Calculated properties

According to HSE03, Ti4Ta4SiGe3 [Amm2] (+1.2% biaxial strain in the (100) plane) has a computed VBM–CBM gap of 0.00 eV.
At the r²SCAN level, Sc2GaAlN4 [P4/mmm] (at 3 GPa) shows a computed minimum direct band gap of 1.210 eV.